{"compound": "InGe14As", "space_group": "F-43m, #216", "system": "(110) face", "method": "r²SCAN", "work function [eV]": 4.80}
{"compound": "Zr2TlO2", "space_group": "I4/mmm, #139", "system": "(105) face", "method": "r²SCAN", "work function [eV]": 3.84}
{"compound": "MnAl2", "space_group": "C2/c", "system": "(001) surface", "method": "r²SCAN", "work function [eV]": 4.25}
{"compound": "Co4YLaB4", "space_group": "P4/mmm, #123", "system": "(001) face, spin-unpolarized", "method": "r²SCAN", "work function [eV]": 2.11}
{"compound": "PbHgPd2", "space_group": "Fm-3m, #225", "system": "(211) face", "method": "r²SCAN", "work function [eV]": 4.35}
{"compound": "Sn3InSb", "space_group": "Imma, #74", "system": "(114) face", "method": "r²SCAN+rVV10", "work function [eV]": 4.27}
{"compound": "ReTa2Si", "space_group": "P42/n, #86", "system": "(001) face", "method": "r²SCAN", "work function [eV]": 4.38}
{"compound": "Zr2Mn3Ge", "space_group": "P63/mmc", "system": "(10-12) surface", "method": "r²SCAN", "work function [eV]": 3.35}